trigonal scandium aluminum nitride (Sc₂AlN₃) (No. 164), under biaxial strain of -1.5% in the (0001) plane by DFT-LDA → calculated band gap 0.29 eV